Zn/O co-substituted B1-Al₀.₆₇Sc₀.₃₃N (Zn on 8.33% of cation sites, O on 8.33% of anion sites), cell and ions relaxed to zero stress, single Al₂₈Sc₁₆Zn₄N₄₄O₄ SQS cell / HSE06 on r2SCAN+rVV10 geometries (remark: the same calculation in r2SCAN+rVV10 missed its lab check) / energy difference from the wurtzite phase, E − E_wurtzite 135.9 meV per formula unit
Ca and Ti co-doped wurtzite AlN (16.7% and 16.7% of cation sites, respectively), (0001) film, -3% biaxial strain, Al₃₂Ca₈Ti₈N₄₈ SQS cell, homogeneous polarization switching via the h-BN-like structure / DFT (PBEsol) (remark: not checked against measurements) / polarization reversal barrier 512.0 meV per formula unit / energy difference between the reversed and initial states at fixed dopant positions -5.4 meV per formula unit / half the switched polarization along c 133.6 μC/cm²
amorphous gallium-zinc oxide (1:2 Ga:Zn), Zn atom (bonded to 4 O at 1.91 to 2.08 Å), quenched sample no. 5, free of defects / HSE06 on r2SCAN geometries (remark: such values missed their lab check; a learned potential made the glass) / ⁶⁷Zn quadrupolar coupling constant C_Q 22.1 MHz
Si (elemental silicon) [#227], Si vacancy at the vacancy-type Frank partial, Burgers vector 1/3⟨111⟩, line along ⟨110⟩, fault plane (111), core structure: 5/7 ring, with every atom fourfold, one defect per 15.4 Å of line / r2SCAN meta-GGA / distance from the dislocation core center to the most stable site, q = 0 1.4 Å
conversion of surface-bound HCOOH to surface-bound CHOH and one O adatom on Rh(111) with acac preadsorbed at an areal density of 1.3 nm⁻², 1.57 nm² cell, acac: acetylacetonate / harmonic transition-state theory on rev-vdW-DF2 (remark: this method missed its lab check on clean surfaces' barriers; the barrier may be too high, as the path starts above the reactants' lowest state) / log10 of the forward rate constant in s⁻¹ at 200 °C 1.2 / log10 of the forward rate constant in s⁻¹ at 300 °C 3.1 / log10 of the forward rate constant in s⁻¹ at 400 °C 4.4 / log10 kb (s⁻¹ per site, unit coverages) at 300 °C 3.5
PdCu₃ [#221], cleavage along the (111) plane, L1₂ structure, mixed Cu and Pd termination on both sides, cut across a 2.12 Å interlayer gap / r2SCAN meta-GGA / broken-bond density 51.4 per nm² / longitudinal stiffness coefficient C_nnnn along the plane normal n 274 GPa
amorphous indium-gallium oxide (1:5 In:Ga), O atom (bonded to 3 Ga; 2.92 Å from the defect) at an O vacancy holding one H (charge +1; as H on metal; the missing O was bonded to 1 In and 2 Ga; nearest metals Ga at 1.6 Å, In at 2.3 Å, Ga at 2.7 Å, Ga at 2.9 Å and Ga at 3.2 Å) / HSE06 on r2SCAN geometries (remark: such values missed their lab check; a learned potential made the glass; includes a lasting rearrangement of the glass) / electric quadrupole coupling constant C_Q of the O-17 nucleus 5.66 MHz
amorphous indium-gallium oxide (1:2 In:Ga), In atom (bonded to 5 O; to 6 O without the defect; 3.81 Å from the defect) at an O vacancy (charge +2; the missing O was bonded to 1 In and 2 Ga; nearest metals Ga at 2.0 Å, Ga at 2.3 Å, In at 2.5 Å, Ga at 2.9 Å and Ga at 3.1 Å) / r2SCAN meta-GGA (remark: such values missed their lab check, which had only other elements; a learned potential made the glass; the sign means little, as η is near 1) / C_Q(¹¹⁵In) -269 MHz / EFG asymmetry parameter η 0.98
monoclinic ZrO2 [P21/c], N on O's site next to N on O's site, charge -1, spin 1/2, on the O site with 4 Zr at a mean 2.21 Å and the O site with 4 Zr at a mean 2.21 Å, about Ci symmetry, nucleus: O with 4 Zr at 2.15 to 2.26 Å, 2.73 Å from the atom with the most spin, mean of 2 alike / PBEsol on HSE06 geometries (remark: this charge is never the stable one) / a_iso(¹⁷O) -0.75 MHz / A_dip(¹⁷O) (A∥ = A_iso + 2A_dip) -1.52 MHz / CQ(¹⁷O) -0.70 MHz / local spin population from Voronoi analysis 0.008 electrons
adsorbed palladium cluster of 2 atoms on clean InP(110), lowest energy found, reactions with the surface allowed / r2SCAN+rVV10 (remark: this method missed its lab check; an atom lies within the surface; includes the cost of raising sunken adatoms to the surface; it reacts with the surface, and a lower structure may well be missing) / island binding energy per atom with respect to well-separated adatoms (> 0 if bound) 0.12 eV
hafnon (hafnium(IV) silicate), manganese interstitial defect / HSE06 hybrid DFT / Mn–O nearest-neighbour bond length for charge +4 1.84 Å / Mn–O nearest-neighbour bond length for charge +3 1.83 Å / Mn–O nearest-neighbour bond length for charge +2 1.96 Å / Mn–O nearest-neighbour bond length for charge +1 2.00 Å / Mn–O nearest-neighbour bond length for charge 0 2.05 Å / Mn–O nearest-neighbour bond length for charge -1 1.95 Å
InGaZnO₄ (indium gallium zinc oxide) [#10], lithium dopant on a zinc site complexed with a lithium dopant on a zinc site, cation-ordered structure, total magnetic moment 1 μB for q = +1 and 0 μB for q = 0 / HISS / offset ΔQ of the potential energy curve minima for charge states +1 and 0 4.38 amu^½ Å / maximum atomic displacement between charge states +1 and 0 0.31 Å
HfO₂ (hafnium(IV) oxide) [#29], fluorine dopant on an oxygen site complexed with a fluorine dopant on an oxygen site, charge -1, spin 1/2, on the O site with 3 Hf at a mean 2.10 Å and the O site with 4 Hf at a mean 2.18 Å, about C1 symmetry, nucleus: Hf with 6 O at 2.09 to 2.26 Å, 3.19 Å from the atom with the most spin / PBEsol on HSE06 geometries (remark: hardly checked against measurements for such a metal; this charge is never the stable one; the electron may be partly the host's own; the orbital term is left out, and may be large; the isotropic part lacks core polarization) / ¹⁷⁷Hf Fermi contact hyperfine interaction -11.3 MHz / ¹⁷⁷Hf anisotropic hyperfine parameter b (A∥ = a + 2b) 6.55 MHz
all-amorphous HfO₂-on-InGaZn₄O₇ stack, added N atom (bonded to 1 H at 1.02 Å, 2 Ga at 1.90 to 1.91 Å and 1 Zn at 2.00 Å; 6.7 Å into the amorphous InGaZn4O7 from the interface) at N on O's site with added H (charge 0; 6.8 Å into the amorphous InGaZn4O7 from the interface) in a stack / HSE06 hybrid DFT (remark: one small model of the interface) / q_IAO(N) in the ground state -1.04 e
sinoite (disilicon dinitride oxide), phosphorus dopant on a silicon site complexed with a boron dopant on a silicon site, most stable geometry for each charge state / DD-r2SCAN (remark: its two charges lie on unlike sites or axes; not checked against measurements) / donor level (0/+) above Ev 1.20 eV / pressure dependence of the (+1/0) level above EV, d(ET − EV)/dP 57 meV/GPa / linear pressure coefficient of E_CBM − ε(+1/0) 6 meV/GPa
cubic diindium trioxide, carbon dopant on an oxygen site, +3 charge state, S = 1/2, symmetry close to C1 / HSE06 hybrid DFT (remark: this charge is never the stable one) / N↑ − N↓ summed over all C atoms 0.07 electrons / N↑ − N↓ summed over all In atoms 0.51 electrons / N↑ − N↓ summed over all O atoms 0.42 electrons
β-Si₃N₄(0001) with 6.0 NH₂ and 6.0 NH per nm² and a NH₂-for-F exchange density of 4.0 nm⁻², one impact of a neutral 25 eV Ar atom, perpendicular impact, aimed 1.43 Å laterally from a F atom lying 0.2 Å beneath the top and 1.64 Å from a H atom 0.8 Å beneath the top, 0 K slab / r2SCAN molecular dynamics (remark: one trajectory, not a mean) / maximum depth d_max of Ar below the topmost host atom (negative above it) 0.52 Å / shortest distance reached between the projectile and any fluorine atom 1.84 Å / shortest distance reached between the projectile and any hydrogen atom 1.88 Å / shortest distance reached between the projectile and any nitrogen atom 1.80 Å / shortest distance reached between the projectile and any silicon atom 1.82 Å / energy of the most energetic Si recoil in the target 2.92 eV
GaN(0001), with three Cl for every four top Ga atoms, one impact of a neutral 35 eV Ar atom, incident along the normal, aimed at a point 0.1 Å from the highest atom, which is Cl, on a line that passes 0.13 Å from Cl 2.1 Å above the top and 0.40 Å from Ga at the top, slab at 0 K, depths below the host's highest atom, negative above it / r2SCAN molecular dynamics (remark: one trajectory, not a mean) / slab kinetic energy at 51.2 fs 21.57 eV / slab kinetic energy at 70.5 fs 16.78 eV / slab kinetic energy at 91.2 fs 14.47 eV / slab kinetic energy at 110.8 fs 10.27 eV / slab kinetic energy at 130.5 fs 9.83 eV / slab kinetic energy at 171.7 fs 11.98 eV
aqueous cleavage of the Si-N bond of SiCl(OH)2-NHSiH3 (a cluster model of nitride with leftover Cl) by H2F3⁻, 3 added explicit waters, c(etchant) = 1 mol/L, along the associative path / ωB97M-V/SMD//B3LYP-D4 (remark: this method missed its lab check) / electronic energy ΔE of the product complex referenced to the free reactants -111.5 kJ/mol
a-InGaZnO (In:Ga:Zn = 1:2:1), O atom (neighbours Ga at 1.79 Å (which has 4 O), Zn at 1.94 Å (4 O), Ga at 2.00 Å (4 O); 2.64 Å from the defect) at interstitial H (charge -1; as H on metal; nearest metals Ga at 1.6 Å, Ga at 2.7 Å, Zn at 2.7 Å, Zn at 3.0 Å and Zn at 3.3 Å) / HSE06 ΔSCF on r2SCAN geometries (remark: not checked against measurements; a learned potential made the glass; usually not the lowest form at this charge; without the cell's charged background, about 0.2 eV higher per unit of positive charge) / ΔEB(O 1s) with respect to the pristine-film O average -0.06 eV
solid FeCl₂ [C2/m], etch reaction FeCl2(s) + NH3(g) → FeCl2(NH3)(g) / HSE06-D3(BJ)//r2SCAN+rVV10 (remark: only r2SCAN+rVV10 has a lab check's verdict) / ΔE_overall per atom removed 1.04 eV
CH3CH(CH2)CH3 adsorbed on Al-terminated Ni2Al3(10-11) / rev-vdW-DF2 / q_Bader(ads) -0.79 e / ΔΦ_ads at an area of 1.21 nm² per adsorbate -0.11 eV / harmonic ν_max of the adsorbate 2994 cm^-1
shorted thin-film capacitor of wurtzite-structured Al₀.₆₇Sc₀.₃₃N(0001) with Ti-terminated TiN(111) as top and bottom electrodes, 8 cation planes thick, ordered alloy with zigzag chains of the rarer cation, rock-salt TiN strained to fit the film, abrupt single-domain model, with Ru in place of the metal of the electrode's first plane at its top interface, at the bottom electrode / PBEsol with a finer k-mesh on r2SCAN+rVV10 geometries (remark: the same calculation in r2SCAN+rVV10 missed its lab check; the electrode is strained by up to 5.6%; an electrode reconstructed; includes any change in the interface's bonding) / n-type Schottky barrier for P away from the electrode relative to P toward it -0.90 eV
amorphous ZnSnO3, reaction Zn-O + H2 → Zn-H + H-O of one molecule with one Zn-O bond, at one 2.06 Å bond picked as typical, with the attacked Zn bonded to 5 O, and the leaving O to 2 Sn and 2 Zn at angles of 104°, 109° and 110° to the bond / PBE0-D3(BJ) on r2SCAN+rVV10 geometries (remark: a learned potential made the glass; reducing the cations instead may be far more favourable; the attacked bond doesn't fully break) / computed Eg(Γ) of the product cell 2.06 eV
c-boron nitride, hydrogen interstitial defect complexed with a missing nitrogen atom, charge +1, spin 1/2, about C3v symmetry, nucleus: N with 4 B at 1.54 to 1.56 Å, 2.21 Å from the atom with the most spin, mean of 3 alike / PBEsol on HSE06 geometries / ¹⁴N isotropic hyperfine coupling constant 4.11 MHz / nitrogen-14 anisotropic hyperfine parameter (A∥ − a)/2 1.07 MHz / local spin population from Voronoi analysis 0.014 electrons
an O vacancy with added H near the interface of amorphous Al2O3 on amorphous SiO2, 2.6 Å into the amorphous Al2O3 from interface 1 / HISS (remark: one site in one model; a metastable level in HSE06; the passivant doesn't stay bonded at the defect; the same calculation in HSE06 missed its lab check) / thermodynamic charge-state transition energy (+2/+1) measured from the valence band top of amorphous Al₂O₃ 1.40 eV
OH adsorbed on the Ir(111) surface with 3.1 preadsorbed acetylacetonate ligands per nm², 1.61 nm² cell, acac: acetylacetonate / rev-vdW-DF2 (remark: this method missed its lab check on clean surfaces; the layer rearranges into a lower form than its reference; an adsorbed state may be short-lived; the layer has a lower arrangement that the search missed; the search may have missed a lower arrangement of the layer; the clean surface's cell may differ in width) / ΔΔE_ads vs. clean surface (positive = weaker binding) 0.00 eV
CHF₃ adsorption complex on clean Cu(100), intact molecule, surface coverage 0.99 nm^-2 / vdW-DF2 (remark: the same calculation in r2SCAN+rVV10 missed its lab check) / Ead (negative values indicate attraction to the surface) -0.17 eV
a-InGaZnO (In:Ga:Zn = 2:3:1), O atom (bonded to 1 In and 2 Ga; 3.82 Å from the defect) at an O vacancy (charge +2; the missing O was bonded to 2 In, 1 Ga and 1 Zn; nearest metals In at 2.0 Å, Zn at 2.0 Å, In at 2.4 Å, Ga at 2.6 Å and Ga at 3.6 Å) / LAK on r2SCAN geometries (remark: such values missed their lab check; a learned potential made the glass) / electric quadrupole coupling constant C_Q of the O-17 nucleus 4.66 MHz
amorphous indium-gallium oxide (3:1 In:Ga), O atom (neighbours In at 2.10 Å (which has 4 O), In at 2.17 Å (4 O), In at 2.18 Å (6 O), In at 2.25 Å (7 O); 2.7 Å from the defect) at an O vacancy (charge 0; the missing O was bonded to 4 In; nearest metals In at 1.7 Å, In at 2.2 Å, In at 2.4 Å, In at 2.8 Å and In at 3.3 Å) / HSE06 on r2SCAN geometries (remark: such values missed their lab check; a learned potential made the glass; it may ionize in a larger cell) / electric quadrupole coupling constant C_Q of the O-17 nucleus 1.28 MHz / EFG asymmetry parameter η 0.51
HfZrO₄ (hafnium zirconate) [#7], manganese dopant on a hafnium site, polar orthorhombic phase, Hf and Zr in alternate (001) planes, charge -2, spin 5/2, about C1 symmetry, nucleus: Mn with 6 O at 2.09 to 2.34 Å, part of the defect and with the most spin / PBEsol on HSE06 geometries (remark: not checked against measurements; the sign means little, as η is near 1) / nuclear quadrupole coupling constant of ⁵⁵Mn -21.6 MHz
a-InGaZnO (In:Ga:Zn = 3:2:1), quenched sample no. 6, free of defects / HSE06 ΔSCF on r2SCAN geometries (remark: such values missed their lab check; a learned potential made the glass) / change in mean BE(O 1s) − mean BE(In 3d) vs. crystalline In₂O₃ 0.06 eV / average O 1s − Ga 2p core-level binding energy difference minus that of crystalline β-Ga₂O₃ -0.40 eV / change in mean BE(O 1s) − mean BE(Zn 2p) vs. crystalline ZnO -0.38 eV